First-principles data

- MgZnAl (space group F-43m): DFT (PBEsol) elastic constant C44 36.47 GPa, unscreened plasma energy averaged over polarisation directions 7.242 eV, mean ρ0 × λ over crystal directions 10.27 10⁻¹⁶ Ω m², Poisson's ratio (Hill) 0.260, longitudinal wave speed cL in a polycrystal 5.560 km s⁻¹, transverse sound velocity vt of the polycrystalline aggregate 3.165 km s⁻¹
- Pd3Pt3GeSi2 (space group P-6): SevenNet-0 (machine-learned potential) elastic constant C44 21.94 GPa, Poisson's ratio (Hill) 0.434, longitudinal wave speed cL in a polycrystal 4.006 km s⁻¹, transverse sound velocity vt of the polycrystalline aggregate 1.368 km s⁻¹, Debye temperature from elastic constants 187.2 K
- Mg6LaTi (space group P4/mmm): PET-OMat-S (machine-learned potential) (remark: not the ground state) elastic constant C44 40.34 GPa, Poisson's ratio (Hill) 0.247, longitudinal wave speed cL in a polycrystal 5.182 km s⁻¹, transverse sound velocity vt of the polycrystalline aggregate 3.005 km s⁻¹, Debye temperature from elastic constants 346.0 K
- Ir3S8 (space group R-3): PET-OMAD-S (machine-learned potential) elastic constant C44 93.55 GPa, Poisson's ratio (Hill) 0.196, longitudinal wave speed cL in a polycrystal 5.290 km s⁻¹, transverse sound velocity vt of the polycrystalline aggregate 3.252 km s⁻¹, Debye temperature from elastic constants 423.0 K
- RbLi2F3 (space group I4/mmm): PET-MAD-S 1.6 (machine-learned potential) elastic constant C44 20.96 GPa, Poisson's ratio (Hill) 0.317
- Ta2AgCu5 (space group P4/mmm): SevenNet-0 (machine-learned potential) elastic constant C44 76.06 GPa, Poisson's ratio (Hill) 0.382, longitudinal wave speed cL in a polycrystal 4.699 km s⁻¹, transverse sound velocity vt of the polycrystalline aggregate 2.052 km s⁻¹, Debye temperature from elastic constants 286.6 K
- TiFe2Pb (space group Fm-3m): DFT-LDA elastic constant C44 96.15 GPa, Poisson's ratio (Hill) 0.303, longitudinal wave speed cL in a polycrystal 5.415 km s⁻¹, transverse sound velocity vt of the polycrystalline aggregate 2.880 km s⁻¹, Debye temperature from elastic constants 402.8 K
- MgScHf (space group P3m1): PET-MAD-S 1.6 (machine-learned potential) elastic constant C44 20.63 GPa, Poisson's ratio (Hill) 0.312, longitudinal wave speed cL in a polycrystal 3.855 km s⁻¹, transverse sound velocity vt of the polycrystalline aggregate 2.016 km s⁻¹, Debye temperature from elastic constants 234.8 K
- BaAu2Te2 (space group P-3m1): rev-vdW-DF2 elastic constant C44 7.27 GPa, Poisson's ratio (Hill) 0.341
- MgZn5O6 (space group P-3m1): MACE-MPA-0 (machine-learned potential) elastic constant C44 59.01 GPa, Poisson's ratio (Hill) 0.326, longitudinal wave speed cL in a polycrystal 6.611 km s⁻¹, transverse sound velocity vt of the polycrystalline aggregate 3.362 km s⁻¹, Debye temperature from elastic constants 519.1 K
- Y2PtCu (space group P4/mmm): PET-MAD-S 1.6 (machine-learned potential) elastic constant C44 35.62 GPa, Poisson's ratio (Hill) 0.325, longitudinal wave speed cL in a polycrystal 3.907 km s⁻¹, transverse sound velocity vt of the polycrystalline aggregate 1.990 km s⁻¹, Debye temperature from elastic constants 240.9 K
- SrOs2O6 (space group P-31m): DFT-LDA elastic constant C44 44.28 GPa, highest zone-center phonon frequency of the computed cell 672.3 1/cm, Poisson's ratio (Hill) 0.348, longitudinal wave speed cL in a polycrystal 4.485 km s⁻¹, transverse sound velocity vt of the polycrystalline aggregate 2.167 km s⁻¹, Debye temperature from elastic constants 306.3 K
- RuCu4 (space group R-3m): MACE-MPA-0 (machine-learned potential) elastic constant C44 50.87 GPa, Poisson's ratio (Hill) 0.335, longitudinal wave speed cL in a polycrystal 4.947 km s⁻¹, transverse sound velocity vt of the polycrystalline aggregate 2.466 km s⁻¹, Debye temperature from elastic constants 354.9 K
- Au2InSn3 (space group P-4m2): MACE-MPA-0 (machine-learned potential) elastic constant C44 12.18 GPa, Poisson's ratio (Hill) 0.389, longitudinal wave speed cL in a polycrystal 3.044 km s⁻¹, transverse sound velocity vt of the polycrystalline aggregate 1.296 km s⁻¹, Debye temperature from elastic constants 147.5 K
- In3PO7 (space group R3m): PET-OMat-S (machine-learned potential) elastic constant C44 37.52 GPa, Poisson's ratio (Hill) 0.390, longitudinal wave speed cL in a polycrystal 5.270 km s⁻¹, transverse sound velocity vt of the polycrystalline aggregate 2.237 km s⁻¹, Debye temperature from elastic constants 309.0 K
- Ca2AgPt3 (space group R-3m): PET-OMat-S (machine-learned potential) elastic constant C44 34.43 GPa, Poisson's ratio (Hill) 0.319, longitudinal wave speed cL in a polycrystal 3.912 km s⁻¹, transverse sound velocity vt of the polycrystalline aggregate 2.017 km s⁻¹, Debye temperature from elastic constants 248.8 K
- HgZn5S4Se2 (space group P3m1): PET-OMat-S (machine-learned potential) elastic constant C44 24.55 GPa, Poisson's ratio (Hill) 0.302, longitudinal wave speed cL in a polycrystal 4.385 km s⁻¹, transverse sound velocity vt of the polycrystalline aggregate 2.337 km s⁻¹, Debye temperature from elastic constants 275.8 K
- InGa5BSb7 (space group R3m): PET-OMAD-S (machine-learned potential) elastic constant C44 21.27 GPa, Poisson's ratio (Hill) 0.289, Vickers hardness (empirical model) 3.744 GPa, longitudinal wave speed cL in a polycrystal 3.838 km s⁻¹, transverse sound velocity vt of the polycrystalline aggregate 2.089 km s⁻¹, Debye temperature from elastic constants 229.3 K
- Ru2Pt3Ag (space group P4/mmm): MACE-MPA-0 (machine-learned potential) elastic constant C44 88.69 GPa, Poisson's ratio (Hill) 0.310, longitudinal wave speed cL in a polycrystal 4.576 km s⁻¹, transverse sound velocity vt of the polycrystalline aggregate 2.402 km s⁻¹, Debye temperature from elastic constants 322.5 K
- Cu2MgGeSe4 (space group I-42m): DFT (PBEsol) elastic constant C44 31.61 GPa, Poisson's ratio (Hill) 0.341, longitudinal wave speed cL in a polycrystal 4.341 km s⁻¹, transverse sound velocity vt of the polycrystalline aggregate 2.132 km s⁻¹, Debye temperature from elastic constants 253.4 K
- Mg2CdZnSe4 (space group R3m): MACE-MPA-0 (machine-learned potential) elastic constant C44 31.17 GPa, Poisson's ratio (Hill) 0.291, longitudinal wave speed cL in a polycrystal 4.415 km s⁻¹, transverse sound velocity vt of the polycrystalline aggregate 2.396 km s⁻¹, Debye temperature from elastic constants 287.7 K
- ZnCuSi (space group F-43m): DFT (PBEsol) elastic constant C44 43.59 GPa, unscreened plasma energy averaged over polarisation directions 7.921 eV, mean ρ0 × λ over crystal directions 8.703 10⁻¹⁶ Ω m², Poisson's ratio (Hill) 0.357, longitudinal wave speed cL in a polycrystal 5.079 km s⁻¹, transverse sound velocity vt of the polycrystalline aggregate 2.396 km s⁻¹
- VIr2Zn (space group P4/mmm): PET-MAD-S 1.6 (machine-learned potential) elastic constant C44 122.0 GPa, Poisson's ratio (Hill) 0.330, longitudinal wave speed cL in a polycrystal 4.751 km s⁻¹, transverse sound velocity vt of the polycrystalline aggregate 2.394 km s⁻¹, Debye temperature from elastic constants 334.0 K
- LaCu2Si3 (space group P6/mmm): MACE-MPA-0 (machine-learned potential) elastic constant C44 35.18 GPa, Poisson's ratio (Hill) 0.358, longitudinal wave speed cL in a polycrystal 4.808 km s⁻¹, transverse sound velocity vt of the polycrystalline aggregate 2.263 km s⁻¹, Debye temperature from elastic constants 296.3 K